Formula	System	Functional	Remark	Segregation energy from a substitutional site in bulk Rh (negative if bound) [eV]
Mo-doped Σ5 (001) twist grain boundary in fcc Rh	substituting on the most open Rh site, one solute atom per 0.72 nm²	r²SCAN	this method missed its lab check	0.31